DFT results

Calculations on an In atom (with a share of the trapped electrons; neighbours O at 2.10, 2.14 and 2.15 Å; nearest metal In at 2.87 Å; 3.4 Å from the defect) at interstitial H (charge -1; as a hydroxyl; nearest metals Ga at 2.4 Å, Ga at 2.4 Å, Zn at 2.6 Å, Zn at 3.1 Å and Zn at 3.1 Å) in amorphous InGaZnO4 with DFT-r2SCAN (remark: a learned potential made the glass; metals trap two of the electrons, and in HSE06 such forms are almost never as stable as charge +1; includes a lasting rearrangement of the glass) yield a defect-induced increase in the s-electron population of the atom's sphere of 0.11.